When KAg$_2$PO$_4$ (I$\bar{4}$2m, #121) is calculated with HSE06, the E$_f$ is -1.5 eV per atom.

We ran HSE06 on MgCd$_3$Hg$_2$Se$_6$ (P3m1, #156) and found that its calculated energy band gap is 0.8 eV.